Computed values

According to HISS, an O vacancy with added H near the interface of SiO2 on Si0.75Ge0.25(110) strained to Si (at a depth of 0.3 Å in amorphous SiO2 from interface 1) (remark: one site in one model; not checked against measurements) has a passivation energy ΔE_pass w.r.t. molecular H2 at EF − E_VBM = Eg/2 in Si0.75Ge0.25 (< 0 if exothermic) of 0.75 eV. At the optB88-vdW//rev-vdW-DF2 level, NH2 adsorbed on Ru(0001) with a precoverage of 2.9 PF3 nm⁻² (simulation cell of 1.02 nm² in the surface plane) (remark: the same calculation in rev-vdW-DF2 missed its lab check on clean surfaces) shows a formation energy relative to NH3(g) and H2(g) of -0.82 eV and an adsorption energy relative to that on the clean surface (positive = destabilized) of -0.09 eV. According to r2SCAN+rVV10//rev-vdW-DF2, the reaction HCOOH* → COOH* + H* on Rh(111) precovered with 1.3 hfac per nm² (1.57 nm² cell, hfac: hexafluoroacetylacetonate) (remark: the same calculation in rev-vdW-DF2 missed its lab check on clean surfaces' barriers; any barrier to entering the layer is left out; the slab's lower magnetic state isn't used) has an apparent activation energy relative to the gas-phase reactant of -0.67 eV. At the r2SCAN+rVV10 level, the reaction O-GaMe2* + iPrOH → O-GaMe(OiPr)* + CH4 (co-reactant's ligand exchange; following O-H* + GaMe3 → O-GaMe2* + CH4; the grafted Ga is bonded to one O and one OH of the surface) on α-cristobalite SiO2(101) with a single-silanol surface concentration of 4.9 × 10¹⁴ cm⁻² (periodic cell with a 1.63 nm² cross section) shows a saddle-point distance R(Ga···O) of the bond formed in the reaction of 1.98 Å, a saddle-point distance R(H···O) of the bond formed in the reaction of 1.32 Å, a saddle-point distance R(H···C) of the bond formed in the reaction of 1.35 Å, an interatomic O-H distance at the TS for the shorter of two bonds that break of 1.11 Å, a transition-state O-H bond length, longer of the two bonds broken of 1.32 Å and a saddle-point distance R(Ga···C) of the bond broken in the reaction of 2.10 Å. According to r²SCAN, a hydrogen–indium defect pair (H_i–In_Cd) in zinc-blende cadmium telluride (charge 0, C3v symmetry, local vibrational mode: the 3rd highest of 3, mostly of atoms other than the defect's H, 2-fold degenerate) (remark: may lie within the host's longitudinal optical band) has a harmonic vibrational wavenumber of 168 cm⁻¹ and a harmonic frequency calculated in the 64-atom host supercell with one k-point of 168 cm⁻¹. At the binary-encounter-Bethe (BEB) theory on G0W0 levels//ωB97X-D3(BJ) level, gaseous S2F10 (name: disulfur decafluoride) (remark: not checked against measurements) shows a total electron-impact ionization cross section at 15 eV of 0.0541 Å², a total electron-impact ionization cross section at 20 eV of 1.41 Å², a total electron-impact ionization cross section at 30 eV of 6.13 Å², a total electron-impact ionization cross section at 50 eV of 12.0 Å², a total electron-impact ionization cross section at 70 eV of 14.7 Å² and a total electron-impact ionization cross section at 100 eV of 16.1 Å². According to HSE, Hf on Y's site next to interstitial H in cubic Y2O3 (space group Ia-3) (in its lowest form at each charge) (remark: not checked against measurements) has a V_rel (q = 0) of -4.8 Å3, a lowest (most negative or least positive) strain derivative of the formation energy among defect orientations, (001) biaxial tension, q = 0 of 37 meV/%, a maximum dE_f/dε over defect orientations for biaxial tensile strain in the (001) plane, charge state 0 of 52 meV/%, a strain derivative of the defect formation energy for uniaxial stress along [110] (tensile strain positive), charge state 0, minimum over defect orientations of -3 meV/% and a dE_f/dε for uniaxial stress ∥ [110] (ε > 0 in tension, q = 0, max. over orientations) of 40 meV/%. According to r2SCAN+rVV10, an adsorbed O monomer on clean NiSi(010) (Miller indices referred to the Pnma cell with shortest edge b) (remark: not checked against measurements; probably depends on the cell's size; the thin slab distorts; the surface is metastable, as it has a lower form) has an adatom adsorption energy E_ads (gas-phase atom as zero, negative if bound) of -6.611 eV.